Simulation summary

Crystal; Space group; Functional; Result
rhombohedral BiMg2FeO6; R3; HSE06 hybrid DFT; "largest sphere-integrated Fe moment magnitude 4.01 μB; largest sphere-integrated O moment magnitude 0.11 μB"
tetragonal YRuSi3; I4mm; r2SCAN meta-GGA; cell volume per atom 17 Å³/atom